DFT results

## Ge3 La3 Ni2 in No. 63
DFT-r2SCAN results
mean Bader effective charge QB of La: 1.47 e
mean Bader effective charge QB of Ni: -0.60 e
mean Bader effective charge QB of Ge: -1.06 e

## YZr2NiCu2Al3 in Amm2
DFT-r2SCAN results
mean Bader effective charge QB of Y: 1.59 e
mean Bader effective charge QB of Zr: 1.42 e
mean Bader effective charge QB of Ni: -2.78 e
mean Bader effective charge QB of Cu: -1.96 e
mean Bader effective charge QB of Al: 0.76 e